We ran hybrid DFT (HSE06) on Rh$_2$BaO$_6$ (#162) and found that its elastic constant C33 is 101.7 GPa, its elastic constant C44 is 28.79 GPa, its Poisson's ratio (Hill average) is 0.336, its longitudinal speed of sound in a polycrystal is 5.107 km/s, its transverse speed of sound in a polycrystal is 2.536 km/s and its elastic Debye temperature is 347.1 K.

When YK$_2$RbI$_6$ (#148) is calculated with DFT (PBEsol), the elastic constant C33 is 12.36 GPa, the elastic constant C44 is 4.36 GPa, the highest zone-centre vibration of the computed cell is 158.4 cm⁻¹, the energy of mixing from Rb3YI6 and K3YI6 in the R-3 structure is 2.969 meV/atom, the Poisson's ratio (Hill average) is 0.348 and the longitudinal speed of sound in a polycrystal is 2.077 km/s.

We ran hybrid DFT (HSE06) on CaNiAuSi2 (I-4m2) and found that its elastic constant C33 is 197.2 GPa, its elastic constant C44 is 55.96 GPa, its Poisson's ratio (Hill average) is 0.307, its longitudinal speed of sound in a polycrystal is 5.027 km/s, its transverse speed of sound in a polycrystal is 2.655 km/s and its elastic Debye temperature is 343.5 K.

We ran DFT (PBEsol) on GaAl$_2$PdSr$_2$ (#187) and found that its elastic constant C33 is 50.55 GPa, its elastic constant C44 is 25.73 GPa, its highest zone-centre vibration of the computed cell is 313.3 cm⁻¹, its energy of mixing from Sr2PdGa3 and Sr2PdAl3 in the P-6m2 structure is -27.45 meV/atom, its Poisson's ratio (Hill average) is 0.268 and its longitudinal speed of sound in a polycrystal is 4.353 km/s.

We ran DFT (PBEsol) on Al$_3$PdZr$_3$Ge$_2$ (#189) and found that its elastic constant C33 is 202.4 GPa, its elastic constant C44 is 84.35 GPa, its Poisson's ratio (Hill average) is 0.332, its longitudinal speed of sound in a polycrystal is 5.536 km/s, its transverse speed of sound in a polycrystal is 2.776 km/s and its elastic Debye temperature is 359.6 K.

We ran hybrid DFT (HSE06) on LaCo2Ga2 (I4/mmm) and found that its elastic constant C33 is 124.4 GPa, its elastic constant C44 is 42.65 GPa, its Poisson's ratio (Hill average) is 0.268, its longitudinal speed of sound in a polycrystal is 4.638 km/s, its transverse speed of sound in a polycrystal is 2.612 km/s and its elastic Debye temperature is 335.2 K.

When Cu$_2$LaBaGe$_2$ (#99) is calculated with hybrid DFT (HSE06), the elastic constant C33 is 43.08 GPa, the elastic constant C44 is 22.76 GPa, the Poisson's ratio (Hill average) is 0.232, the longitudinal speed of sound in a polycrystal is 3.472 km/s, the transverse speed of sound in a polycrystal is 2.051 km/s and the elastic Debye temperature is 234.9 K.

When Zr3In (P63/mmc) is calculated with hybrid DFT (HSE06), the elastic constant C33 is 203.8 GPa, the elastic constant C44 is 49.32 GPa, the Poisson's ratio (Hill average) is 0.291, the longitudinal speed of sound in a polycrystal is 4.832 km/s, the transverse speed of sound in a polycrystal is 2.621 km/s and the elastic Debye temperature is 308.8 K.

We ran DFT (PBEsol) on Ga$_2$InN$_2$As (#156) and found that its elastic constant C33 is 219.6 GPa, its elastic constant C44 is 34.99 GPa, its Poisson's ratio (Hill average) is 0.327, its Vickers hardness (empirical estimate) is 6.446 GPa, its longitudinal speed of sound in a polycrystal is 5.205 km/s and its transverse speed of sound in a polycrystal is 2.641 km/s.

We ran DFT (PBEsol) on TiBe$_5$ (#191) and found that its elastic constant C33 is 303.2 GPa, its elastic constant C44 is 169.7 GPa, its Drude plasma energy (mean over directions) is 3.254 eV, its Drude plasma energy (in the basal plane) is 3.325 eV, its Drude plasma energy (along c) is 3.109 eV and its resistivity times mean free path, ρλ (mean over directions) is 17.36 10⁻¹⁶ Ω m².

When NbV$_4$ (#166) is calculated with DFT (PBEsol), the elastic constant C33 is 214.4 GPa, the elastic constant C44 is 50.27 GPa, the Drude plasma energy (mean over directions) is 6.333 eV, the Drude plasma energy (in the basal plane) is 6.247 eV, the resistivity times mean free path, ρλ (mean over directions) is 4.701 10⁻¹⁶ Ω m² and the resistivity times mean free path, ρλ (in the basal plane) is 4.718 10⁻¹⁶ Ω m².

When Ga$_2$Se$_2$Te (#166) is calculated with DFT (LDA), the elastic constant C33 is 35.82 GPa, the elastic constant C44 is 10.30 GPa and the Poisson's ratio (Hill average) is 0.309.

We ran DFT (PBEsol) on RhNaTe$_2$ (#166) and found that its elastic constant C33 is 45.85 GPa, its elastic constant C44 is 15.33 GPa, its Poisson's ratio (Hill average) is 0.293, its longitudinal speed of sound in a polycrystal is 3.392 km/s, its transverse speed of sound in a polycrystal is 1.837 km/s and its elastic Debye temperature is 208.9 K.

When YGe2TaO8 (I-4) is calculated with DFT (PBEsol), the elastic constant C33 is 292.4 GPa, the elastic constant C44 is 65.61 GPa, the Poisson's ratio (Hill average) is 0.326, the longitudinal speed of sound in a polycrystal is 6.737 km/s, the transverse speed of sound in a polycrystal is 3.421 km/s and the elastic Debye temperature is 521.0 K.

When VZrTa$_3$N$_5$ (#156) is calculated with DFT (PBEsol), the elastic constant C33 is 804.9 GPa, the elastic constant C44 is 203.1 GPa, the Poisson's ratio (Hill average) is 0.222, the longitudinal speed of sound in a polycrystal is 7.203 km/s, the transverse speed of sound in a polycrystal is 4.308 km/s and the elastic Debye temperature is 648.9 K.

We ran DFT (PBEsol) on ordered WGe$_{0.5}$Si$_{1.5}$ (#129) and found that its elastic constant C33 is 505.0 GPa, its elastic constant C44 is 196.3 GPa, its Poisson's ratio (Hill average) is 0.173, its longitudinal speed of sound in a polycrystal is 6.664 km/s, its transverse speed of sound in a polycrystal is 4.190 km/s and its elastic Debye temperature is 573.3 K.

We ran DFT (PBEsol) on Ni2Sn3 (P63/mmc) and found that its elastic constant C33 is 181.5 GPa, its elastic constant C44 is 62.37 GPa, its Poisson's ratio (Hill average) is 0.300, its longitudinal speed of sound in a polycrystal is 4.530 km/s, its transverse speed of sound in a polycrystal is 2.421 km/s and its elastic Debye temperature is 304.8 K.

When delafossite AlAgO$_2$ (#166) is calculated with DFT (PBEsol), the elastic constant C33 is 498.9 GPa, the elastic constant C44 is 21.21 GPa and the Poisson's ratio (Hill average) is 0.331.

We ran DFT (PBEsol) on RuW$_2$Ta$_3$ (#123) and found that its elastic constant C33 is 443.3 GPa, its elastic constant C44 is 88.90 GPa, its Poisson's ratio (Hill average) is 0.335, its longitudinal speed of sound in a polycrystal is 4.824 km/s, its transverse speed of sound in a polycrystal is 2.405 km/s and its elastic Debye temperature is 317.5 K.

We ran HISS on NiHfSi (#129) and found that its elastic constant C33 is 346.7 GPa, its elastic constant C44 is 117.6 GPa, its Poisson's ratio (Hill average) is 0.262, its longitudinal speed of sound in a polycrystal is 5.576 km/s, its transverse speed of sound in a polycrystal is 3.168 km/s and its elastic Debye temperature is 429.0 K.

When PtB (#164) is calculated with DFT (PBEsol), the elastic constant C33 is 459.9 GPa, the elastic constant C44 is 84.96 GPa, the Poisson's ratio (Hill average) is 0.349, the longitudinal speed of sound in a polycrystal is 4.691 km/s, the transverse speed of sound in a polycrystal is 2.259 km/s and the elastic Debye temperature is 335.8 K.

We ran DFT (PBEsol) on MoVNb$_4$ (#164) and found that its elastic constant C33 is 215.2 GPa, its elastic constant C44 is 55.09 GPa, its Drude plasma energy (mean over directions) is 6.956 eV, its Drude plasma energy (in the basal plane) is 6.905 eV, its Drude plasma energy (along c) is 7.057 eV and its resistivity times mean free path, ρλ (mean over directions) is 5.556 10⁻¹⁶ Ω m².

We ran GFN1-xTB (tight binding) on B$_4$N$_2$PAs (#156) and found that its elastic constant C33 is 601.6 GPa, its elastic constant C44 is 131.9 GPa, its Poisson's ratio (Hill average) is 0.210, its Vickers hardness (empirical estimate) is 23.02 GPa, its longitudinal speed of sound in a polycrystal is 10.29 km/s and its transverse speed of sound in a polycrystal is 6.235 km/s.

We ran DFT (PBEsol) on PbNaCsF$_6$ (#149) and found that its elastic constant C33 is 22.56 GPa, its elastic constant C44 is 9.39 GPa, its Poisson's ratio (Hill average) is 0.325, its longitudinal speed of sound in a polycrystal is 2.634 km/s, its transverse speed of sound in a polycrystal is 1.342 km/s and its elastic Debye temperature is 161.3 K.

When Ir$_4$NbMg$_3$ (#123) is calculated with DFT (PBEsol), the elastic constant C33 is 262.4 GPa, the elastic constant C44 is 112.2 GPa, the Poisson's ratio (Hill average) is 0.281, the longitudinal speed of sound in a polycrystal is 4.916 km/s, the transverse speed of sound in a polycrystal is 2.711 km/s and the elastic Debye temperature is 365.8 K.

When ordered Mg$_{0.25}$Cd$_{0.25}$Zn$_{0.5}$S (#121) is calculated with DFT (PBEsol), the elastic constant C33 is 92.30 GPa, the elastic constant C44 is 33.13 GPa, the highest zone-centre vibration of the computed cell is 369.0 cm⁻¹, the Poisson's ratio (Hill average) is 0.341, the longitudinal speed of sound in a polycrystal is 5.103 km/s and the transverse speed of sound in a polycrystal is 2.507 km/s.

When Al$_4$CuCo$_3$ (#123) is calculated with DFT (PBEsol), the elastic constant C33 is 248.6 GPa, the elastic constant C44 is 139.4 GPa, the Poisson's ratio (Hill average) is 0.245, the longitudinal speed of sound in a polycrystal is 7.157 km/s, the transverse speed of sound in a polycrystal is 4.160 km/s and the elastic Debye temperature is 606.4 K.

We ran DFT (PBEsol) on Al$_2$BaSi$_2$ (#164) and found that its elastic constant C33 is 112.7 GPa, its elastic constant C44 is 27.94 GPa, its Drude plasma energy (mean over directions) is 2.070 eV, its Drude plasma energy (in the basal plane) is 2.334 eV, its Drude plasma energy (along c) is 1.400 eV and its resistivity times mean free path, ρλ (mean over directions) is 57.51 10⁻¹⁶ Ω m².

We ran DFT (PBEsol) on Lu$_2$BaAs$_2$ (#139) and found that its elastic constant C33 is 61.75 GPa, its elastic constant C44 is 17.07 GPa, its Drude plasma energy (mean over directions) is 3.140 eV, its Drude plasma energy (in the basal plane) is 2.899 eV, its Drude plasma energy (along c) is 3.575 eV and its resistivity times mean free path, ρλ (mean over directions) is 18.43 10⁻¹⁶ Ω m².

When Al$_4$CuRh (#166) is calculated with DFT (PBEsol), the elastic constant C33 is 185.7 GPa, the elastic constant C44 is 49.20 GPa, the Drude plasma energy (mean over directions) is 6.819 eV, the Drude plasma energy (in the basal plane) is 7.157 eV, the Drude plasma energy (along c) is 6.086 eV and the resistivity times mean free path, ρλ (mean over directions) is 9.896 10⁻¹⁶ Ω m².

When AlY4Ga3 (P4/mmm) is calculated with DFT (PBEsol), the elastic constant C33 is 91.87 GPa, the elastic constant C44 is 60.57 GPa, the Poisson's ratio (Hill average) is 0.281, the longitudinal speed of sound in a polycrystal is 4.609 km/s, the transverse speed of sound in a polycrystal is 2.544 km/s and the elastic Debye temperature is 300.8 K.

When HfGeO$_4$ (#141) is calculated with DFT (PBEsol), the elastic constant C33 is 457.2 GPa, the elastic constant C44 is 90.34 GPa, the highest zone-centre vibration of the computed cell is 892.5 cm⁻¹, the Poisson's ratio (Hill average) is 0.315, the longitudinal speed of sound in a polycrystal is 6.646 km/s and the transverse speed of sound in a polycrystal is 3.453 km/s.